Q: What does scalar-relativistic LDA give for an isolated Pd⁰–Os⁰ atom pair (most stable electronic state found, E = 0 for the dissociated atoms) (remark: not checked against measurements)?
A: The interaction potential at an internuclear distance of 0.9 Å is 405.2 eV and the interaction potential at an internuclear distance of 1 Å is 243.1 eV.

Q: What does r2SCAN+rVV10 give for the reaction Si-O + H2 → Si-H + H-O of one molecule with one Si-O bond in FSG (SiOF) with 7 at.% F (modeled as Si36F8O68) (a single typical 1.62 Å bond between the attacked Si (bound to 4 O) and the leaving O (bound to 2 Si, bond angle 150°)) (remark: this method missed its lab check on reaction energies; the glass is a bond-switching model)?
A: The reaction energy relative to the gas-phase molecule and the pristine glass (negative = exothermic) is 1.23 eV.